Calculated properties

KNiGa2(PO4)3·2H2O (space group C2/c) by r2SCAN+U => RMS atomic displacement (K, a axis, 298 K) 0.214 angstrom, b-axis RMS displacement of K at 298 K 0.140 angstrom, square root of the c-axis mean-square displacement (MSD) of K at 298 K 0.251 angstrom, RMS atomic displacement (Ni, a axis, 298 K) 0.078 angstrom, b-axis RMS displacement of Ni at 298 K 0.084 angstrom, square root of the c-axis mean-square displacement (MSD) of Ni at 298 K 0.091 angstrom
cesium vanadium trichloride (CsVCl$_3$) (space group P6$_3$/mmc, hexagonal) by r2SCAN+U+rVV10 => square root of the c-axis mean-square displacement (MSD) of Cs at 298 K 0.173 angstrom, rms vibrational amplitude of cesium in a direction perpendicular to c at 298 K 0.144 angstrom, square root of the c-axis mean-square displacement (MSD) of V at 298 K 0.111 angstrom, rms vibrational amplitude of vanadium in a direction perpendicular to c at 298 K 0.116 angstrom, square root of the c-axis mean-square displacement (MSD) of Cl at 298 K 0.131 angstrom, rms vibrational amplitude of chlorine in a direction perpendicular to c at 298 K 0.133 angstrom
BaAuO$_2$ (space group C2/m, monoclinic) by r2SCAN => RMS atomic displacement (O, a axis, 298 K) 0.098 angstrom, b-axis RMS displacement of O at 298 K 0.111 angstrom, square root of the c-axis mean-square displacement (MSD) of O at 298 K 0.118 angstrom
NaFe(SeO$_4$)$_2$ (space group C2/m, monoclinic) by r2SCAN+U => RMS atomic displacement (Se, a axis, 298 K) 0.094 angstrom, b-axis RMS displacement of Se at 298 K 0.076 angstrom, square root of the c-axis mean-square displacement (MSD) of Se at 298 K 0.091 angstrom, RMS atomic displacement (O, a axis, 298 K) 0.126 angstrom, b-axis RMS displacement of O at 298 K 0.121 angstrom, square root of the c-axis mean-square displacement (MSD) of O at 298 K 0.116 angstrom
CuSbF7 (space group Imma) by r2SCAN => RMS atomic displacement (F, a axis, 298 K) 0.169 angstrom, b-axis RMS displacement of F at 298 K 0.190 angstrom, square root of the c-axis mean-square displacement (MSD) of F at 298 K 0.193 angstrom
Mn$_2$FeNbO$_6$ (space group R3, rhombohedral) by r2SCAN+U => square root of the c-axis mean-square displacement (MSD) of Mn at 298 K 0.090 angstrom, rms vibrational amplitude of manganese in a direction perpendicular to c at 298 K 0.077 angstrom, square root of the c-axis mean-square displacement (MSD) of Fe at 298 K 0.072 angstrom, rms vibrational amplitude of iron in a direction perpendicular to c at 298 K 0.068 angstrom, square root of the c-axis mean-square displacement (MSD) of Nb at 298 K 0.063 angstrom, rms vibrational amplitude of niobium in a direction perpendicular to c at 298 K 0.063 angstrom
KCuHfSe$_2$S (space group Cmcm, orthorhombic) by r2SCAN => RMS atomic displacement (S, a axis, 298 K) 0.092 angstrom, b-axis RMS displacement of S at 298 K 0.106 angstrom, square root of the c-axis mean-square displacement (MSD) of S at 298 K 0.078 angstrom
CH4LiN3 (space group P21/c) by r2SCAN+rVV10 => RMS atomic displacement (Li, a axis, 298 K) 0.130 angstrom, b-axis RMS displacement of Li at 298 K 0.130 angstrom, square root of the c-axis mean-square displacement (MSD) of Li at 298 K 0.124 angstrom, RMS atomic displacement (C, a axis, 298 K) 0.105 angstrom, b-axis RMS displacement of C at 298 K 0.109 angstrom, square root of the c-axis mean-square displacement (MSD) of C at 298 K 0.098 angstrom
CsRb2SiF7 (space group P4/mbm) by r2SCAN => square root of the c-axis mean-square displacement (MSD) of Cs at 298 K 0.128 angstrom, rms vibrational amplitude of cesium in a direction perpendicular to c at 298 K 0.154 angstrom, square root of the c-axis mean-square displacement (MSD) of Rb at 298 K 0.124 angstrom, rms vibrational amplitude of rubidium in a direction perpendicular to c at 298 K 0.139 angstrom, square root of the c-axis mean-square displacement (MSD) of Si at 298 K 0.102 angstrom, rms vibrational amplitude of silicon in a direction perpendicular to c at 298 K 0.109 angstrom
NaMg(SO$_4$)F·2H$_2$O (space group P2$_1$/m, monoclinic) by r2SCAN => RMS atomic displacement (H, a axis, 298 K) 0.184 angstrom, b-axis RMS displacement of H at 298 K 0.170 angstrom, square root of the c-axis mean-square displacement (MSD) of H at 298 K 0.160 angstrom, RMS atomic displacement (S, a axis, 298 K) 0.092 angstrom, b-axis RMS displacement of S at 298 K 0.092 angstrom, square root of the c-axis mean-square displacement (MSD) of S at 298 K 0.083 angstrom
barium magnesium pyrophosphate (BaMgP$_2$O$_7$) (space group P2$_1$/c, monoclinic) by r2SCAN => RMS atomic displacement (P, a axis, 298 K) 0.078 angstrom, b-axis RMS displacement of P at 298 K 0.069 angstrom, square root of the c-axis mean-square displacement (MSD) of P at 298 K 0.081 angstrom, RMS atomic displacement (O, a axis, 298 K) 0.109 angstrom, b-axis RMS displacement of O at 298 K 0.097 angstrom, square root of the c-axis mean-square displacement (MSD) of O at 298 K 0.108 angstrom
Ti$_6$Ge$_5$ (space group Ibam, orthorhombic) by r2SCAN => RMS atomic displacement (Ti, a axis, 298 K) 0.069 angstrom, b-axis RMS displacement of Ti at 298 K 0.071 angstrom, square root of the c-axis mean-square displacement (MSD) of Ti at 298 K 0.074 angstrom, RMS atomic displacement (Ge, a axis, 298 K) 0.066 angstrom, b-axis RMS displacement of Ge at 298 K 0.069 angstrom, square root of the c-axis mean-square displacement (MSD) of Ge at 298 K 0.077 angstrom
CsKYb2P2 (space group P4mm) by r2SCAN+rVV10 => square root of the c-axis mean-square displacement (MSD) of P at 298 K 0.132 angstrom, rms vibrational amplitude of phosphorus in a direction perpendicular to c at 298 K 0.120 angstrom
La2Cu2O5 (space group P42/m) by r2SCAN => square root of the c-axis mean-square displacement (MSD) of La at 298 K 0.071 angstrom, rms vibrational amplitude of lanthanum in a direction perpendicular to c at 298 K 0.071 angstrom, square root of the c-axis mean-square displacement (MSD) of Cu at 298 K 0.067 angstrom, rms vibrational amplitude of copper in a direction perpendicular to c at 298 K 0.076 angstrom, square root of the c-axis mean-square displacement (MSD) of O at 298 K 0.076 angstrom, rms vibrational amplitude of oxygen in a direction perpendicular to c at 298 K 0.087 angstrom
Ca$_2$Ga$_2$O$_2$Se$_3$ (space group P$\bar{3}$m1, trigonal) by r2SCAN+rVV10 => square root of the c-axis mean-square displacement (MSD) of Ca at 298 K 0.104 angstrom, rms vibrational amplitude of calcium in a direction perpendicular to c at 298 K 0.088 angstrom, square root of the c-axis mean-square displacement (MSD) of Ga at 298 K 0.100 angstrom, rms vibrational amplitude of gallium in a direction perpendicular to c at 298 K 0.097 angstrom, square root of the c-axis mean-square displacement (MSD) of O at 298 K 0.100 angstrom, rms vibrational amplitude of oxygen in a direction perpendicular to c at 298 K 0.106 angstrom
Ca3RuO6 (space group R-3) by r2SCAN => square root of the c-axis mean-square displacement (MSD) of Ca at 298 K 0.088 angstrom, rms vibrational amplitude of calcium in a direction perpendicular to c at 298 K 0.078 angstrom, square root of the c-axis mean-square displacement (MSD) of Ru at 298 K 0.069 angstrom, rms vibrational amplitude of ruthenium in a direction perpendicular to c at 298 K 0.062 angstrom, square root of the c-axis mean-square displacement (MSD) of O at 298 K 0.092 angstrom, rms vibrational amplitude of oxygen in a direction perpendicular to c at 298 K 0.084 angstrom